the NV⁻ center with one Ge atom at the cap site in diamond containing 0.7% ¹³C was studied in VASP (PBE) and PyCCE, where its average number of nuclear-spin memories per center equals 0.205, its T2,Ramsey equals 3.35 µs and its Hahn-echo coherence time T2 equals 1.40 ms. the negatively charged NV center in cubic SiC strained by (+1.5%, −0.5%, 0%) with ¹³C and ²⁹Si abundances of 2.2% and 4.7% was studied in our DFT code (PBE, 216 sites) and PyCCE, where its average number of nuclear-spin memories per center equals 0.835, its T2,Ramsey equals 0.507 µs and its Hahn-echo coherence time T2 equals 1.22 ms.